Calculated properties

PdAl₂ (Fm-3m); r2SCAN meta-GGA; magnetic moment per atom 0.0 Bohr magnetons per atom